## LaLuAg₂Cu₂Zn₆ in Imm2, No. 44, +1.6% biaxial strain in the (010) plane
DFT (r2SCAN) results
longest distance from Lu to its first shell of neighbours: 3.043 Å
strain normal to the (010) plane: -1.342 %

## LuScTe₂BrCl in Pmm2, No. 25, -3% biaxial strain in the (001) plane
HSE06+D3 results
longest distance from Lu to its first shell of neighbours: 3.004 Å
strain normal to the (001) plane: 1.442 %